compound & symmetry & system & functional & result \\
\hline
orthorhombic Pd₂B & Pnnm & Au incorporated on the Pd sublattice (AuPd), 1 in 16 & DFT-r2SCAN & lattice constant a 4.620 angstrom; b lattice parameter 5.259 angstrom; length of lattice vector c 3.164 angstrom; mean distance between the dopant and its 3 nearest neighbours 2.208 angstrom; per-atom volume change ΔV/V0 1.018 % \\
trigonal CuNaBrI & P3m1 & - & DFT-HSE06 & lattice constant a 4.450 angstrom; length of lattice vector c 7.434 angstrom; density 3.822 g/cm³; mean NN distance 2.620 angstrom; min. internuclear distance 2.515 angstrom \\
rhombohedral AlPdSrBa & R3m & - & DFT-r2SCAN & lattice constant a 4.436 angstrom; length of lattice vector c 26.00 angstrom; density 4.028 g/cm³; mean NN distance 2.978 angstrom; min. internuclear distance 2.561 angstrom \\
Y5Ge3O & P63/mcm & Cl substituting for O, 1 in 4 & DFT-r2SCAN & lattice constant a 8.462 angstrom; length of lattice vector c 6.396 angstrom; mean distance between the dopant and its 6 nearest neighbours 2.765 angstrom; per-atom volume change ΔV/V0 2.435 % \\
chalcopyrite CdSiAs2 & I-42d & Tl substituting for Cd, 25% Tl & DFT-r2SCAN & lattice constant a 6.021 angstrom; length of lattice vector c 10.86 angstrom; mean distance between the dopant and its 4 nearest neighbours 2.785 angstrom; per-atom volume change ΔV/V0 2.650 % \\
tetragonal GaCo₂Y₂ & P4/mbm & - & DFT-r2SCAN & lattice constant a 7.045 angstrom; length of lattice vector c 3.844 angstrom \\
In7P3As3Sb & Imm2 & Se substituting for P (site 2 of 3), 1 in 6 & DFT-r2SCAN & lattice constant a 4.342 angstrom; b lattice parameter 4.337 angstrom; length of lattice vector c 42.77 angstrom; mean distance between the dopant and its 4 nearest neighbours 2.747 angstrom; per-atom volume change ΔV/V0 2.155 % \\
tetragonal Sc₂SbTe & P4/mmm & - & DFT-r2SCAN & lattice constant a 4.159 angstrom; length of lattice vector c 5.875 angstrom; density 5.544 g/cm³; mean NN distance 2.938 angstrom; min. internuclear distance 2.938 angstrom \\